{"formula": "CdMg2Cu3P4", "sg": "P-42m", "xc": "PET-OMat-S (machine-learned potential)", "ΔHf [eV per atom]": -0.08}
{"formula": "In5PAs2Sb2", "sg": "Imm2", "xc": "PBEsol", "remark": "doubtful: it includes the strain energy of another functional's geometry", "ΔHf [eV per atom]": -0.13}
{"formula": "TaGe2Sb", "sg": "P3m1", "xc": "LDA", "remark": "doubtful: it includes the strain energy of another functional's geometry", "ΔHf [eV per atom]": 0.35}
{"formula": "Mn2SrBaO5", "sg": "Pmc21", "case": "FM", "xc": "PBE", "ΔHf [eV per atom]": -2.22}
{"formula": "CdBe4S5", "sg": "I-4m2", "xc": "SevenNet-0 (machine-learned potential)", "ΔHf [eV per atom]": -0.93}
{"formula": "TaBiF8", "sg": "Cmmm", "xc": "PBE+D3(BJ)", "ΔHf [eV per atom]": -2.75}
{"formula": "ZnMgO2", "sg": "Pm", "xc": "PBE", "remark": "doubtful: it includes the strain energy of another functional's geometry", "ΔHf [eV per atom]": -1.94}
{"formula": "Co10As4P", "sg": "R-3m", "xc": "PBE", "ΔHf [eV per atom]": -0.22}
{"formula": "TiNbC2", "sg": "Fd-3m", "xc": "PBEsol", "ΔHf [eV per atom]": -0.81}
{"formula": "CaSe3", "sg": "Pmm2", "xc": "r²SCAN", "remark": "doubtful: it includes the strain energy of another functional's geometry", "ΔHf [eV per atom]": -0.98}
{"formula": "CaSnO2", "sg": "R3m", "xc": "MACE-MPA-0 (machine-learned potential)", "ΔHf [eV per atom]": -2.04}
{"formula": "scheelite-type TcNaO4", "xc": "RPBE", "remark": "doubtful: it includes the strain energy of another functional's geometry", "ΔHf [eV per atom]": -1.57}
{"formula": "ZnAg2SiO4", "sg": "P-3m1", "xc": "PBE+D3(BJ)", "ΔHf [eV per atom]": -1.00}
{"formula": "HfVN2", "sg": "P-6m2", "xc": "LDA", "remark": "doubtful: it includes the strain energy of another functional's geometry", "ΔHf [eV per atom]": -1.55}
{"formula": "Sr2TiSnO6", "sg": "P4/mmm", "xc": "PBE", "ΔHf [eV per atom]": -2.58}
{"formula": "GaTlSeTe", "sg": "Amm2", "xc": "MACE-MPA-0 (machine-learned potential)", "ΔHf [eV per atom]": -0.48}